DFT results

α-quartz silicon dioxide, Ge_Si-V_O pair, net spin 1 μB at charge +1 and 0 μB at charge 0, in a metastable form at charge 0; DD-r2SCAN (remark: one charge is never the lowest (negative U); such barriers missed their lab check, and real ones can be far lower); Marcus electron-capture barrier, q = +1: 2.11 eV; Marcus barrier for hole capture in charge state 0: 2.20 eV